crystal; system; method; remark; result
Co(0001) (clean surface); "reaction C2H3O2* → C2H3O* + O* at a full inhibitor layer of acetic acid (bound by AcOH → C2H3O2* + ½ H2; 6.8 per nm²), supercell area of 1.47 nm²"; transition-state theory on r2SCAN+rVV10; "this method missed its lab check on layers' densities and losses; other bonds change too"; "Arrhenius activation energy for the forward reaction (250 °C) 1.22 eV; forward Arrhenius parameter lg(A/s⁻¹) at 250 °C 13.2; log10[k₊ (s⁻¹)] for the forward reaction at 250 °C 1.5; base-10 logarithm of the per-site forward rate in s⁻¹ at 250 °C, assuming no reverse reaction 1.5"
W(110) (clean surface); "reaction C4H7O* → C3H7* + CO* at a full inhibitor layer of butanoic acid (bound by nPrCOOH → C4H7O* + O* + ½ H2; 4.0 per nm²), supercell area of 1.48 nm²"; transition-state theory on r2SCAN+rVV10; this method missed its lab check on layers' densities and losses; "Arrhenius activation energy for the forward reaction (250 °C) 1.80 eV; forward Arrhenius parameter lg(A/s⁻¹) at 250 °C 13.1; log10[k₊ (s⁻¹)] for the forward reaction at 250 °C -4.2; base-10 logarithm of the per-site forward rate in s⁻¹ at 250 °C, assuming no reverse reaction -4.2"
OH-terminated amorphous Al2O3 (7.2 OH nm⁻²); "reaction triazole* → triazole at a full inhibitor layer of 1,2,4-triazole (bound by triazole + OH* → C2H2N3* + H2O; 2.7 per nm²), supercell area of 1.11 nm²"; transition-state theory on HSE06-D3(BJ)//r2SCAN+rVV10; "r2SCAN+rVV10 missed its lab check on layers' densities and losses; one patch of a glass that a learned potential made; the saddle may be that of another motion; the slab has a lower form"; "Arrhenius activation energy for the forward reaction (250 °C) 0.75 eV; log10[k₊ (s⁻¹)] for the forward reaction at 250 °C 6.5; log kb (base 10, backward reaction, s⁻¹) at 250 °C 11.0"
OH-terminated amorphous SiO2 (4.1 OH nm⁻²); "reaction C6H15OSi* + H* → C6H16OSi at a full inhibitor layer of butyl(dimethylamino)dimethylsilane (bound by SiMe2(nBu)(NMe2) + H* → SiC6H15* + C2H7N; 2.1 per nm²), supercell area of 1.45 nm²"; transition-state theory on optB88-vdW//r2SCAN+rVV10; "r2SCAN+rVV10 missed its lab check on layers' densities and losses; a higher saddle may lie on the way; an unconfirmed saddle; one patch of a glass that a learned potential made; the saddle covers only part of the step; the slab has a lower form; with estimated vibrations"; "Arrhenius activation energy for the forward reaction (250 °C) 1.95 eV; log10[k₊ (s⁻¹)] for the forward reaction at 250 °C -5.3; log kb (base 10, backward reaction, s⁻¹) at 250 °C 11.0"
hydroxylated monoclinic ZrO2(-111) facet bearing 4.5 bridging OH groups per square nanometer; "reaction C6H11O* + H* → C6H12O at a full inhibitor layer of 3-hexyne (bound by hexyne + H* → C6H11*; 3.0 per nm²), supercell area of 1.33 nm²"; transition-state theory on r2SCAN+rVV10; this method missed its lab check on layers' densities and losses; "Arrhenius activation energy for the forward reaction (250 °C) 1.18 eV; forward Arrhenius parameter lg(A/s⁻¹) at 250 °C 13.4; log10[k₊ (s⁻¹)] for the forward reaction at 250 °C 2.1; log kb (base 10, backward reaction, s⁻¹) at 250 °C 12.5; activation energy from the local Arrhenius slope for gaseous product desorption at 250 °C 1.11 eV; log10(ν_des / s⁻¹) of the gaseous product at 250 °C 18.5"
OH-terminated amorphous Ta2O5 (4.7 OH nm⁻²); "reaction C3H9OSi* + H* → C3H10OSi at a full inhibitor layer of (dimethylamino)trimethylsilane (bound by SiMe3(NMe2) + H* → SiC3H9* + C2H7N; 3.9 per nm²), supercell area of 1.27 nm²"; transition-state theory on rev-vdW-DF2//r2SCAN+rVV10; "r2SCAN+rVV10 missed its lab check on layers' densities and losses; one patch of a glass that a learned potential made; the slab has a lower form"; "Arrhenius activation energy for the forward reaction (250 °C) 0.98 eV; log10[k₊ (s⁻¹)] for the forward reaction at 250 °C 3.3; log kb (base 10, backward reaction, s⁻¹) at 250 °C 7.7"
amorphous Si3N4 with 4.3 NH2 and 4.3 NH per 100 Å² of surface; "reaction CH3O3S* + H* → MeSO3H at a full inhibitor layer of methanesulfonic acid (bound by MeSO3H + NH2* → CH3SO3* + NH3; 3.4 per nm²), supercell area of 1.16 nm²"; transition-state theory on ωB97M-V//r2SCAN+rVV10; "r2SCAN+rVV10 missed its lab check on layers' densities and losses; a lower path may exist; its edge-sharing tetrahedra may be unusually reactive; one patch of a glass that a learned potential made; the slab has a lower form"; "Arrhenius activation energy for the forward reaction (250 °C) 3.27 eV; log10[k₊ (s⁻¹)] for the forward reaction at 250 °C -17.9; log kb (base 10, backward reaction, s⁻¹) at 250 °C 12.1"
Cu(111) (clean surface); "reaction 2 CH3S* → (CH3S)2 at a full inhibitor layer of methanethiol (bound by MeSH → CH3S* + ½ H2; 6.1 per nm²), supercell area of 1.48 nm²"; transition-state theory on rev-vdW-DF2//r2SCAN+rVV10; "r2SCAN+rVV10 missed its lab check on layers' densities and losses; with estimated vibrations"; "Arrhenius activation energy for the forward reaction (250 °C) 1.47 eV; log10[k₊ (s⁻¹)] for the forward reaction at 250 °C -1.3; log kb (base 10, backward reaction, s⁻¹) at 250 °C 12.8; activation energy from the local Arrhenius slope for gaseous product desorption at 250 °C 0.74 eV; log10 of the rate coefficient for desorption of the gaseous product in s⁻¹ at 250 °C 10.7"
wurtzite CoO(0001) with 5.7 bridging OH per nm² (a model of cobalt's native oxide); "reaction C5H7O2* + H* → Hacac at a full inhibitor layer of acetylacetone (enol) (bound by Hacac + OH* → C5H7O2* + H2O; 2.8 per nm²), 1.40 nm² cell"; transition-state theory on rev-vdW-DF2//r2SCAN+rVV10; "r2SCAN+rVV10 missed its lab check on layers' densities and losses; this method nearly closes the oxide's gap"; "Arrhenius activation energy for the forward reaction (250 °C) 1.36 eV; log10[k₊ (s⁻¹)] for the forward reaction at 250 °C -0.3; log kb (base 10, backward reaction, s⁻¹) at 250 °C 8.7; activation energy from the local Arrhenius slope for gaseous product desorption at 250 °C 0.85 eV; log10 of the rate coefficient for desorption of the gaseous product in s⁻¹ at 250 °C 10.1"
OH-terminated amorphous InGaZnO4 (6.9 OH nm⁻²); "reaction C6H6N* + H* → aniline at a full inhibitor layer of aniline (bound by aniline + OH* → C6H6N* + H2O; 4.3 per nm²), supercell area of 1.16 nm²"; transition-state theory on optB88-vdW//r2SCAN+rVV10; "r2SCAN+rVV10 missed its lab check on layers' densities and losses; one patch of a glass that a learned potential made; the slab has a lower form"; "Arrhenius activation energy for the forward reaction (250 °C) 1.42 eV; log10[k₊ (s⁻¹)] for the forward reaction at 250 °C -0.3; log kb (base 10, backward reaction, s⁻¹) at 250 °C 5.2; activation energy from the local Arrhenius slope for gaseous product desorption at 250 °C 0.94 eV; log10 of the rate coefficient for desorption of the gaseous product in s⁻¹ at 250 °C 9.1"
Ru(0001) (clean surface); "reaction C4H9S* → C4H9* + S* at a full inhibitor layer of butanethiol (bound by BuSH → C4H9S* + ½ H2; 5.7 per nm²), supercell area of 1.57 nm²"; transition-state theory on r2SCAN+rVV10; this method missed its lab check on layers' densities and losses; "Arrhenius activation energy for the forward reaction (250 °C) 0.70 eV; forward Arrhenius parameter lg(A/s⁻¹) at 250 °C 13.1; log10[k₊ (s⁻¹)] for the forward reaction at 250 °C 6.3; base-10 logarithm of the per-site forward rate in s⁻¹ at 250 °C, assuming no reverse reaction 6.3"
Mo(110) (clean surface); "reaction C2H5S* → C2H5* + S* at a full inhibitor layer of diethyl sulfide (bound by Et2S → C2H5S* + C2H5*; 2.6 per nm²), supercell area of 1.54 nm²"; transition-state theory on r2SCAN+rVV10; "this method missed its lab check on layers' densities and losses; other bonds change too; the reference surface relaxed to a lower form"; "Arrhenius activation energy for the forward reaction (250 °C) 0.52 eV; forward Arrhenius parameter lg(A/s⁻¹) at 250 °C 13.4; log10[k₊ (s⁻¹)] for the forward reaction at 250 °C 8.4; base-10 logarithm of the per-site forward rate in s⁻¹ at 250 °C, assuming no reverse reaction 8.4"
OH-terminated amorphous TiO2 (4.1 OH nm⁻²); "reaction C6H11O* + H* → C6H12O at a full inhibitor layer of 3-hexyne (bound by hexyne + H* → C6H11*; 2.7 per nm²), supercell area of 1.46 nm²"; transition-state theory on r2SCAN+rVV10; "this method missed its lab check on layers' densities and losses; one patch of a glass that a learned potential made"; "Arrhenius activation energy for the forward reaction (250 °C) 0.70 eV; forward Arrhenius parameter lg(A/s⁻¹) at 250 °C 13.1; log10[k₊ (s⁻¹)] for the forward reaction at 250 °C 6.3; log kb (base 10, backward reaction, s⁻¹) at 250 °C 13.0; activation energy from the local Arrhenius slope for gaseous product desorption at 250 °C 1.27 eV; log10(ν_des / s⁻¹) of the gaseous product at 250 °C 18.8"
amorphous HfO2 with 6.7 OH per nm²; "reaction CH3O3S* + H* → MeSO3H at a full inhibitor layer of methanesulfonic acid (bound by MeSO3H + OH* → CH3SO3* + H2O; 4.2 per nm²), 1.19 nm² cell"; transition-state theory on ωB97M-V//r2SCAN+rVV10; "r2SCAN+rVV10 missed its lab check on layers' densities and losses; a higher saddle may lie on the way; one patch of a glass that a learned potential made"; "Arrhenius activation energy for the forward reaction (250 °C) 1.40 eV; log10[k₊ (s⁻¹)] for the forward reaction at 250 °C 0.6"
pristine TiN(100); "reaction C5H13O2Si* → C3H7* + C2H6O2Si* at a full inhibitor layer of trimethoxy(propyl)silane (bound by Si(nPr)(OMe)3 → SiC5H13O2* + CH3O*; 1.7 per nm²), supercell area of 1.78 nm²"; transition-state theory on r2SCAN+rVV10; "this method missed its lab check on layers' densities and losses; an unconfirmed saddle; the saddle may be that of another motion; with estimated vibrations"; "Arrhenius activation energy for the forward reaction (250 °C) 1.68 eV; forward Arrhenius parameter lg(A/s⁻¹) at 250 °C 13.5; log10[k₊ (s⁻¹)] for the forward reaction at 250 °C -2.7; base-10 logarithm of the per-site forward rate in s⁻¹ at 250 °C, assuming no reverse reaction -2.7"
amorphous MoO3 with 4.1 OH per nm² (a model of molybdenum's native oxide); "reaction C3H9OSi* + H* → C3H10OSi at a full inhibitor layer of (dimethylamino)trimethylsilane (bound by SiMe3(NMe2) + H* → SiC3H9* + C2H7N; 2.7 per nm²), 1.46 nm² cell"; transition-state theory on rev-vdW-DF2//r2SCAN+rVV10; "r2SCAN+rVV10 missed its lab check on layers' densities and losses; an approximate top, which may be no true saddle; one patch of a glass that a learned potential made; with estimated vibrations"; "Arrhenius activation energy for the forward reaction (250 °C) 1.04 eV; log10[k₊ (s⁻¹)] for the forward reaction at 250 °C 3.5; log kb (base 10, backward reaction, s⁻¹) at 250 °C 7.4"
Pt(111) (clean surface); "reaction C2H5O* → C2H4O + H* at a full inhibitor layer of ethanol (bound by EtOH → C2H5O* + ½ H2; 4.2 per nm²), supercell area of 1.67 nm²"; transition-state theory on rev-vdW-DF2//r2SCAN+rVV10; "r2SCAN+rVV10 missed its lab check on layers' densities and losses; other bonds change too"; "Arrhenius activation energy for the forward reaction (250 °C) 0.76 eV; log10[k₊ (s⁻¹)] for the forward reaction at 250 °C 6.3; log kb (base 10, backward reaction, s⁻¹) at 250 °C 10.9; activation energy from the local Arrhenius slope for gaseous product desorption at 250 °C 0.58 eV; log10 of the rate coefficient for desorption of the gaseous product in s⁻¹ at 250 °C 10.8"